Relaxed structures from a DFT study of atomic Br adsorbed on bare monoclinic HfO2(-111)

They can include metastable forms and reference structures, such as a clean host or a free molecule. Learned potentials proposed many of the starting structures, and made any amorphous part.

A slab (BrHf36O72, net moment 1 μB), relaxed in r2SCAN+rVV10 with the first 36 atoms held:
109
Lattice="11.8704 0 0 -4.9449 11.0328 0 0 0 26" pbc="T T F"
O 7.925 3.174 5
O 2.319 6.852 5
O -3.286 10.529 5
O 10.59 0.415 5.448
O 4.985 4.093 5.448
O -0.62 7.771 5.448
O 4.385 0.5 5.553
O -1.22 4.177 5.553
O 5.045 7.855 5.553
O 8.164 0.628 5.949
Hf 9.442 2.306 5.904
O 2.559 4.306 5.949
Hf 3.837 5.984 5.904
O -3.046 7.983 5.949
Hf -1.768 9.662 5.904
O 1.771 1.988 6.135
O 8.036 5.665 6.135
O 2.431 9.343 6.135
Hf 3.791 2.556 6.16
Hf -1.815 6.234 6.16
Hf 4.451 9.911 6.16
Hf 6.25 0.095 6.445
Hf 0.579 0.316 6.425
Hf 0.645 3.773 6.445
Hf 6.844 3.994 6.425
Hf 6.91 7.45 6.445
Hf 1.239 7.671 6.425
O 5.826 2.099 6.943
O 0.221 5.776 6.943
O 6.486 9.454 6.943
O -0.571 2.208 7.154
O 5.695 5.886 7.154
O 0.089 9.564 7.154
O 8.513 3.061 7.492
O 2.908 6.738 7.492
O -2.697 10.416 7.492
O 3.736 2.899 8.133
O -1.869 6.575 8.126
O 4.399 10.248 8.128
O 6.64 0.179 8.494
O 1.036 3.86 8.5
O 7.292 7.538 8.496
O 0.23 0.268 8.731
O 6.487 3.944 8.734
O 0.887 7.616 8.737
Hf 5.49 2.02 9.021
Hf -0.116 5.7 9.034
Hf 6.147 9.38 9.029
O 4.215 0.428 9.178
O -1.391 4.107 9.181
O 4.871 7.786 9.206
Hf -0.287 2.243 9.273
Hf 5.975 5.923 9.287
Hf 0.375 9.592 9.275
Hf 8.538 3.547 9.497
Hf 2.931 7.206 9.512
Hf -2.667 10.9 9.497
O 9.645 1.674 9.578
O 4.038 5.344 9.589
O -1.562 9.024 9.588
Hf 8.374 0.082 9.732
Hf -2.843 7.432 9.733
Hf 2.76 3.76 9.756
O 8.015 5.521 10.045
O 2.434 9.187 10.044
O 1.764 1.843 10.053
O 7.223 1.927 10.27
O 1.611 5.598 10.292
O -3.987 9.279 10.27
O 4.513 2.856 10.636
O -1.125 6.532 10.628
O 5.186 10.252 10.633
O -0.255 2.738 11.28
O 5.999 6.413 11.302
O 0.422 10.111 11.27
O 8.835 3.572 11.609
O -2.371 10.921 11.607
O 3.237 7.241 11.659
O 8.041 0.018 11.815
O -3.182 7.368 11.828
O 2.442 3.697 11.856
Hf 7.634 2.008 12.32
Hf 2.088 9.14 12.329
Hf -3.589 9.374 12.317
Hf 1.416 1.801 12.35
Hf 7.659 5.473 12.358
Hf 1.981 5.707 12.376
O 0.83 7.498 12.462
O 0.236 0.131 12.627
Hf 4.508 3.134 12.595
O 6.5 3.774 12.649
Hf -1.159 6.91 12.59
Hf 5.136 10.617 12.598
O 5.727 1.44 12.839
O 0.079 5.176 12.835
O 6.373 8.857 12.833
Hf -1.189 3.49 12.868
Hf 5.096 7.224 12.908
Hf -0.524 10.794 12.871
O 4.019 5.192 13.109
O 9.489 1.616 13.22
O -1.732 8.959 13.219
O 3.282 1.645 13.325
O -2.347 5.362 13.319
O 3.955 9.107 13.298
O 0.335 2.624 13.77
O 6.606 6.311 13.789
O 0.993 9.915 13.769
Br 2.942 6.357 14.963

A slab (BrHf36O72, net moment 1 μB), relaxed in r2SCAN+rVV10 with the first 36 atoms held:
109
Lattice="11.8704 0 0 -4.9449 11.0328 0 0 0 26" pbc="T T F"
O 7.925 3.174 5
O 2.319 6.852 5
O -3.286 10.529 5
O 10.59 0.415 5.448
O 4.985 4.093 5.448
O -0.62 7.771 5.448
O 4.385 0.5 5.553
O -1.22 4.177 5.553
O 5.045 7.855 5.553
O 8.164 0.628 5.949
Hf 9.442 2.306 5.904
O 2.559 4.306 5.949
Hf 3.837 5.984 5.904
O -3.046 7.983 5.949
Hf -1.768 9.662 5.904
O 1.771 1.988 6.135
O 8.036 5.665 6.135
O 2.431 9.343 6.135
Hf 3.791 2.556 6.16
Hf -1.815 6.234 6.16
Hf 4.451 9.911 6.16
Hf 6.25 0.095 6.445
Hf 0.579 0.316 6.425
Hf 0.645 3.773 6.445
Hf 6.844 3.994 6.425
Hf 6.91 7.45 6.445
Hf 1.239 7.671 6.425
O 5.826 2.099 6.943
O 0.221 5.776 6.943
O 6.486 9.454 6.943
O -0.571 2.208 7.154
O 5.695 5.886 7.154
O 0.089 9.564 7.154
O 8.513 3.061 7.492
O 2.908 6.738 7.492
O -2.697 10.416 7.492
O 3.739 2.893 8.128
O -1.869 6.577 8.133
O 4.396 10.253 8.126
O 6.632 0.183 8.496
O 1.035 3.857 8.494
O 7.301 7.538 8.499
O 0.227 0.261 8.737
O 6.495 3.946 8.731
O 0.882 7.622 8.733
Hf 5.487 2.025 9.029
Hf -0.115 5.698 9.021
Hf 6.149 9.378 9.034
O 4.211 0.431 9.206
O -1.389 4.106 9.177
O 4.874 7.785 9.181
Hf -0.285 2.237 9.275
Hf 5.978 5.921 9.273
Hf 0.37 9.601 9.286
Hf 8.544 3.545 9.496
Hf 2.933 7.225 9.496
Hf -2.674 10.884 9.512
O 9.649 1.669 9.588
O 4.04 5.352 9.578
O -1.567 9.022 9.589
Hf 8.368 0.077 9.732
Hf 2.769 3.76 9.732
Hf -2.845 7.438 9.756
O 1.774 1.832 10.044
O 2.41 9.199 10.045
O 8.029 5.521 10.053
O 7.223 1.925 10.27
O 1.618 5.605 10.27
O -3.994 9.276 10.292
O 4.526 2.898 10.633
O -1.092 6.535 10.636
O 5.141 10.21 10.628
O -0.237 2.756 11.27
O 6.011 6.417 11.28
O 0.394 10.092 11.301
O 8.84 3.567 11.607
O 3.23 7.251 11.609
O -2.367 10.919 11.659
O 8.029 0.014 11.827
O 2.436 3.696 11.815
O -3.163 7.376 11.856
Hf 1.427 1.786 12.329
Hf 7.622 2.02 12.316
Hf 2.03 5.687 12.32
Hf 7.682 5.479 12.35
Hf 2.055 9.152 12.357
Hf -3.623 9.385 12.376
O 0.17 0.144 12.462
Hf 4.476 3.263 12.597
O 6.502 3.81 12.626
Hf -1.097 6.812 12.594
O 0.896 7.453 12.648
Hf 5.107 10.589 12.59
O 5.714 1.503 12.833
O 0.122 5.118 12.839
O 6.345 8.855 12.835
Hf -1.183 3.44 12.87
Hf 5.077 7.169 12.867
Hf -0.508 10.902 12.907
O -1.586 8.871 13.11
O 9.479 1.605 13.219
O 3.884 5.294 13.22
O 3.295 1.753 13.297
O -2.322 5.324 13.325
O 3.919 9.041 13.319
O 0.333 2.561 13.769
O 6.601 6.303 13.769
O 1.003 9.99 13.788
Br -2.664 10.037 14.962

A slab (BrHf36O72, net moment 1 μB), relaxed in r2SCAN+rVV10 with the first 36 atoms held:
109
Lattice="11.8704 0 0 -4.9449 11.0328 0 0 0 26" pbc="T T F"
O 7.925 3.174 5
O 2.319 6.852 5
O -3.286 10.529 5
O 10.59 0.415 5.448
O 4.985 4.093 5.448
O -0.62 7.771 5.448
O 4.385 0.5 5.553
O -1.22 4.177 5.553
O 5.045 7.855 5.553
O 8.164 0.628 5.949
Hf 9.442 2.306 5.904
O 2.559 4.306 5.949
Hf 3.837 5.984 5.904
O -3.046 7.983 5.949
Hf -1.768 9.662 5.904
O 1.771 1.988 6.135
O 8.036 5.665 6.135
O 2.431 9.343 6.135
Hf 3.791 2.556 6.16
Hf -1.815 6.234 6.16
Hf 4.451 9.911 6.16
Hf 6.25 0.095 6.445
Hf 0.579 0.316 6.425
Hf 0.645 3.773 6.445
Hf 6.844 3.994 6.425
Hf 6.91 7.45 6.445
Hf 1.239 7.671 6.425
O 5.826 2.099 6.943
O 0.221 5.776 6.943
O 6.486 9.454 6.943
O -0.571 2.208 7.154
O 5.695 5.886 7.154
O 0.089 9.564 7.154
O 8.513 3.061 7.492
O 2.908 6.738 7.492
O -2.697 10.416 7.492
O 3.734 2.903 8.136
O -1.867 6.57 8.129
O 4.402 10.26 8.127
O 6.636 0.182 8.496
O 1.041 3.86 8.502
O 7.296 7.535 8.493
O 0.232 0.271 8.737
O 6.49 3.944 8.733
O 0.887 7.613 8.739
Hf 5.477 2.029 9.042
Hf -0.117 5.696 9.032
Hf 6.146 9.381 9.03
O 4.212 0.428 9.184
O -1.394 4.11 9.18
O 4.87 7.791 9.18
Hf -0.282 2.249 9.275
Hf 5.978 5.92 9.273
Hf 0.374 9.594 9.27
Hf 8.538 3.543 9.497
Hf 2.937 7.217 9.499
Hf -2.67 10.896 9.499
O 9.651 1.675 9.587
O 4.041 5.354 9.592
O -1.567 9.021 9.57
Hf 8.371 0.083 9.733
Hf -2.84 7.432 9.735
Hf 2.788 3.747 9.777
O 8.022 5.518 10.044
O 2.429 9.197 10.033
O 1.765 1.848 10.068
O 7.225 1.924 10.272
O 1.611 5.586 10.295
O -3.997 9.267 10.271
O -1.099 6.55 10.645
O 5.171 10.233 10.643
O 4.511 2.864 10.658
O -0.248 2.773 11.275
O 6.015 6.452 11.271
O 0.407 10.078 11.272
O 8.83 3.573 11.614
O 3.221 7.257 11.618
O -2.378 10.892 11.59
O 8.032 0.018 11.822
O -3.178 7.37 11.828
O 2.48 3.708 11.907
Hf 1.41 1.797 12.346
Hf 7.612 2.016 12.32
Hf 7.66 5.471 12.34
Hf 1.957 5.713 12.332
Hf 2.078 9.153 12.335
Hf -3.596 9.371 12.318
O 0.218 0.142 12.579
O 6.476 3.794 12.597
Hf -1.164 6.91 12.613
O 0.856 7.49 12.593
Hf 5.124 10.617 12.607
Hf 4.484 3.14 12.701
O 5.704 1.455 12.836
Hf -1.195 3.485 12.87
O 0.076 5.174 12.864
Hf 5.106 7.232 12.863
O 6.375 8.884 12.879
Hf -0.54 10.789 12.869
O 9.478 1.614 13.216
O -1.738 8.957 13.23
O 3.261 1.579 13.292
O -2.353 5.368 13.318
O 3.843 5.476 13.27
O 3.938 9.075 13.312
O 0.323 2.608 13.766
O 6.594 6.309 13.759
O 0.999 9.945 13.768
Br 4.21 4.084 15.269
